| Formula | Symmetry | Case | Theory | Remark | Mean phonon-defect scattering rate (1.5 THz) [ns⁻¹] | Mean phonon-defect scattering rate (2 THz) [ns⁻¹] | Mean phonon-defect scattering rate (3 THz) [ns⁻¹] | Mean phonon-defect scattering rate (4 THz) [ns⁻¹] | Mean phonon-defect scattering rate (6 THz) [ns⁻¹] |
|---|---|---|---|---|---|---|---|---|---|
| beta-gallium oxide | C2/m | substitutional nickel on the gallium site, octahedrally coordinated Ga site, q = +1, defect density 1e20 cm⁻³, without phonon-carrier scattering | HSE06 (partly with r2SCAN force constants) + T-matrix and Boltzmann transport | the same calculation in r2SCAN missed its lab check on dopants that give free carriers; the defect's scattering is probably a little low; the change in the bonds probably reaches beyond the atoms calculated | 0.61 | 2.5 | 10 | 37 | 59 |